DFT results

| compound | symmetry | theory | field gradient Vzz (Pt) [×10²¹ V/m²] | field gradient's asymmetry (Pt) |
|---|---|---|---|---|
| CaPtBi | Pnma | r²SCAN | 8.04 | 0.22 |